formula; system; theory; remark; result
C on O's site in a stack of amorphous SiO2 between Ru(0001) electrodes with 1.1 more O per nm²; 9.2 Å from the electrode's outer plane at interface 1, in the amorphous SiO2, at a site bonded to 2 Si, 10.5×10¹³ per cm²; HSE06; "one site in one model; includes a false magnetism of the electrode"; "charge state at the electrode's Fermi level 0.00 e; number of Bader electrons that the electrode gains from the defect -0.01; length of the C atom's shortest bond, to O 1.49 Å; Bader charge of the C atom -1.51 e"
As substituting for Si at the Σ5 (310)[001] symmetric tilt grain boundary in diamond-cubic Si; substituting for Si 0.9 Å from the boundary plane, charge +1, one solute atom per 0.94 nm²; r²SCAN; "not checked against measurements; no finite-size charge correction"; segregation energy from a substitutional site in bulk Si (negative if bound) -0.06 eV
the reaction SiN* → N* + Si* on Mo(321); -; harmonic transition-state theory on RPBE//rev-vdW-DF2; the barrier may be too low, as DFT didn't follow the whole path; "log10 of the forward rate constant in s⁻¹ (200 °C) 9.5; log10 of the forward rate constant in s⁻¹ (300 °C) 10.1; log10 of the forward rate constant in s⁻¹ (400 °C) 10.5; log10 of the backward rate constant in s⁻¹ (300 °C, per site at unit coverages) 4.9"
V_O–2F complex near the interface of a-HfO2 on a-In2O3; 2.0 Å into the amorphous HfO2 from interface 1; HISS; "one site in one model; a lower structure may be missing; not checked against measurements"; "binding energy (positive if bound) relative to 2 free F atoms (Fermi level at the VBM of amorphous In2O3) 4.84 eV; binding energy (positive if bound) relative to 2 free F atoms (Fermi level at mid-gap of amorphous In2O3) 6.55 eV; binding energy (positive if bound) relative to 2 free F atoms (Fermi level at the CBM of amorphous In2O3) 9.51 eV"
clean (001) surface of C54-TiSi2; "MoCl5 adsorbed on a full inhibitor layer of pyridine (bound by pyridine → C5H4N* + H*; 3.8 per nm²), 1.57 nm² cell"; transition-state theory on r2SCAN+rVV10; "not checked against measurements; the slab has a lower form; with estimated vibrations"; "Arrhenius activation energy of molecular desorption (400 °C) 2.80 eV; log10 of the prefactor of molecular desorption in s⁻¹ (400 °C) 19.4; log10 of the rate constant of molecular desorption in s⁻¹ (250 °C) -7.7; log10 of the rate constant of molecular desorption in s⁻¹ (400 °C) -1.6; log10 of the rate constant of molecular desorption in s⁻¹ (550 °C) 2.2"
InGaZnO4 (R3m) with Nb on 6.25% of the Zn sites (7.7×10²⁰ cm⁻³); crystal with Ga and Zn in separate layers, periodic array of neutral dopants, at the undoped r2SCAN lattice, no spin-orbit coupling; LAK on r2SCAN geometries; "not checked against measurements; dopant states pin the Fermi level, so the carrier count is an estimate"; "band velocity relative to the undoped band's (corrected for the array's band folding, conduction band, at the level that one electron per dopant would reach) 0.96; spectral weight kept by the unfolded band (conduction band, at the level that one electron per dopant would reach) 95 %; share of the band on Nb (conduction band, at the level that one electron per dopant would reach) 2.3 %; share of the band on the replaced atom before doping (conduction band, at the level that one electron per dopant would reach) 0.5 %"
3L H-MoTe2 (AbA BaB AbA); sites lettered from the bottom, anions in capitals; rev-vdW-DF2 with spin-orbit coupling; not checked against measurements; "valence band maximum relative to the vacuum above (at K) -4.943 eV; share of the valence band maximum on layer 1 from the bottom 45 %; share of the valence band maximum on layer 2 from the bottom 10 %; share of the valence band maximum on layer 3 from the bottom 45 %; conduction band minimum relative to the vacuum above (at 0.60 of the way from Γ to K) -4.130 eV; share of the conduction band minimum on layer 1 from the bottom 25 %"
beta-Si3N4; oxygen incorporated on the nitrogen sublattice (O_N), 2c (on the threefold axis) N site, charge -1; PBEsol (partly with r2SCAN force constants) + T-matrix; "not checked against measurements; the defect's scattering is probably a little low; a weak resonance can come from the cell's size; this method makes the pure crystal's conductivity far too high"; resonant phonon-scattering frequency 5.1 THz
V_O–2H complex near the interface of a-HfO2 on a-In3GaZn2O8; 0.1 Å into the amorphous HfO2 from interface 1; HSE06; "one site in one model; one charge is only metastable; the passivant doesn't stay bonded at the defect; a nearby site is lower; a lower state of another sort isn't counted; this method missed its lab check"; transition level above valence band of amorphous In3GaZn2O8 (+4/+2) 2.38 eV
gaseous NiMe2; name: dimethylnickel; ωB97X-D3(BJ); a ground state's spin is unsure; "Ni-C distance (center to ligand) 1.948 Å; C-Ni-C angle 140 degrees"
single Be atom inserted into an amorphous SiCN:H network with 39 at.% H; mean over cells' lowest sites; r2SCAN+rVV10 on r2SCAN geometries; "not checked against measurements; the glass is a bond-switching model"; transition level above valence band (+2/0) 0.91 eV
polar orthorhombic (Pca21) Hf0.5Zr0.5O2 with Y on 6.25% of the cation sites and compensating vacancies on 1.56% of the O sites; (001) film at +1% biaxial strain, one quasi-random Hf15Zr15Y2O63 cell, uniform polarization reversal with oxygen crossing the cation planes, through Pbcm; LDA; "the same calculation in r2SCAN+rVV10 missed its lab check; real films switch at far lower fields"; "intrinsic coercive field from the path's steepest slope (forward) 17.3 MV/cm; intrinsic coercive field from the path's steepest slope (backward) 16.5 MV/cm"
gaseous methanethiol (MeSH); C atom (bonded to 3 H and S), isolated molecule; r2SCAN ΔSCF on r2SCAN+rVV10 geometries; -; "core-level C 1s binding energy (from the vacuum level, calibrated to one measured line) 291.60 eV; core-level C 1s binding-energy shift (relative to C bonded to 4 H in gaseous CH4) 0.76 eV; initial-state part of the C 1s shift (relative to C bonded to 4 H in gaseous CH4) 1.39 eV; final-state (screening) part of the C 1s shift (relative to C bonded to 4 H in gaseous CH4) -0.63 eV"
amorphous SiCN:H dielectric whose H atomic fraction is 21% (represented by Si46N32C26H28); reaction Si-N + NH3 → Si-NH2 + H-N of one molecule with one Si-N bond, at one 1.79 Å bond picked for a low transition state and for a low product, with the attacked Si bonded to 1 H and 3 N, and the leaving N to 3 Si at angles of 89° and 120° to the bond; r2SCAN+rVV10; "the glass is a bond-switching model; this glass's gap and easiest reactions may be those of defects"; "calculated gap of the cell at Γ (before the molecule comes) 1.75 eV; calculated gap of the cell at Γ (with the molecule beside it, before it reacts) 1.67 eV"
clean AlN(000-1)-2×2 with Al adatoms; "reaction Ga(CH3)3(g) → Ga(CH3)2* + CH3* (dissociative adsorption; Ga(CH3)2 goes to the N rest atom and CH3 to the Al adatom) at an adatom and the nearest rest atom (bare Al and bare N), 1.00 nm² cell"; r2SCAN+rVV10; not checked against measurements; "adsorption energy before reaction (negative if bound) -2.92 eV; reaction energy (from the separated reactants to the product) -3.53 eV"
amorphous InGaZnO4 with a low mass density of 4.75 g cm⁻³; "In atom (bonded to 5 O; 3.95 Å from the defect) at an O vacancy (charge 0; the missing O was bonded to 1 In, 1 Ga and 1 Zn; nearest metals In at 1.7 Å, Ga at 1.7 Å, Zn at 2.4 Å, Ga at 3.0 Å and Zn at 3.7 Å)"; HSE06 on r2SCAN geometries; "such values missed their lab check, which had only other elements; a learned potential made the glass"; quadrupole coupling C_Q of ¹¹⁵In 371 MHz
amorphous InGaZnO_x (In/Ga/Zn molar ratio 1/1/4); O atom (neighbours Ga at 1.87 Å (which has 4 O), Zn at 2.04 Å (4 O), In at 2.18 Å (5 O), Zn at 2.23 Å (5 O)), defect-free, quenched sample 3, 1 eV broadening, energy scale calibrated to ZnO's measured peak; LAK with a full core hole on r2SCAN geometries; "such values missed their lab check; a learned potential made the glass"; "onset of the O K-edge absorption (where the cross-section reaches 0.25 Mb) 532.24 eV; centroid of the O K-edge absorption (over 528 to 548 eV) 538.62 eV; peak energy of the O K-edge absorption (1st of 4 peaks) 534.4 eV; peak energy of the O K-edge absorption (2nd of 4 peaks) 536.2 eV; peak energy of the O K-edge absorption (3rd of 4 peaks) 541.5 eV; peak energy of the O K-edge absorption (4th of 4 peaks) 545.2 eV"
gas-phase reaction BH2Me → BH + CH4; -; transition-state theory on CCSD(T)//PBE0-D3(BJ); not checked against measurements; "log10 of the high-pressure rate constant in s⁻¹ (200 °C) -29.7; log10 of the high-pressure rate constant in s⁻¹ (300 °C) -22.2; log10 of the high-pressure rate constant in s⁻¹ (400 °C) -16.8"
gas-phase reaction IrCl(CO)2 → IrCl(CO) + CO; -; ωB97M-V//PBE0-D3(BJ); "not checked against measurements; unsure, as CCSD(T) disagrees; spin-orbit coupling is treated only roughly"; "bond dissociation enthalpy at 298 K 223.8 kJ/mol; Gibbs energy of reaction at 298 K and 1 bar 179 kJ/mol; Gibbs energy of reaction at 500 K and 1 bar 148 kJ/mol; Gibbs energy of reaction at 700 K and 1 bar 118 kJ/mol"
amorphous Al2O3 with 7.2 OH per nm²; "reaction [C2H3O2]* + MoCp2H2 → H* + [C2H3O2]MoH(C5H5)2* (MoCp2H2 = bis(cyclopentadienyl)dihydridomolybdenum) at a full inhibitor layer of acetic acid (bound by AcOH + OH* → C2H3O2* + H2O; 5.4 per nm²), 1.11 nm² cell"; optB88-vdW//r2SCAN+rVV10; "not checked against measurements; a higher saddle may lie on the way; an unconfirmed saddle; one patch of a glass that a learned potential made; other bonds change too; the reference layer relaxed to a lower form; the slab has a lower form"; "transition-state energy (relative to the separated reactants) 2.48 eV; activation barrier (from the adsorbed state) 3.27 eV"
amorphous InGaZnO_x (In/Ga/Zn molar ratio 1/3/2); "In atom (bonded to 6 O; 2.32 Å from the defect) at an O vacancy (charge +2; the missing O was bonded to 1 In and 3 Ga; nearest metals Ga at 2.2 Å, In at 2.3 Å, Ga at 2.5 Å, Ga at 2.6 Å and Ga at 3.0 Å)"; r²SCAN; "such values missed their lab check, which had only other elements; a learned potential made the glass"; "quadrupole coupling C_Q of ¹¹⁵In -79 MHz; field-gradient asymmetry η 0.58"
amorphous In-Zn-O with In:Zn = 1:3; Zn atom (bonded to 4 O at 1.93 to 2.04 Å) (the higher in coupling of 2 such), defect-free, quenched sample 4; HSE06 on r2SCAN geometries; "such values missed their lab check; a learned potential made the glass"; quadrupole coupling C_Q of ⁶⁷Zn 22.8 MHz
clean TiN(100); "reaction Ru(EtCp)(dmpd) → Ru(dmpd)* + EtCp* (Ru(EtCp)(dmpd) = (2,4-dimethylpentadienyl)(ethylcyclopentadienyl)ruthenium) at a full inhibitor layer of butanethiol (bound by BuSH → C4H9S* + ½ H2; 5.6 per nm²), less one molecule per cell,, 1.78 nm² cell, gas at 10 Pa"; transition-state theory on r2SCAN+rVV10; "not checked against measurements; from a constrained structure, not a true saddle; its electronic state is in doubt; the reference layer relaxed to a lower form; with estimated vibrations"; "log10 of the prefactor of the reaction from the adsorbed state in s⁻¹ (250 °C) 13.9; log10 of the rate constant of the reaction from the adsorbed state in s⁻¹ (250 °C) -48.5"
Ru_4 on single-layer WSe2; lowest form found, unreacted with the surface; PBEsol; "the same calculation in r2SCAN+rVV10 missed its lab check; rests on an intact structure that is metastable against reacting with the surface"; energy to split into adsorbed clusters of 2 and 2 atoms 4.59 eV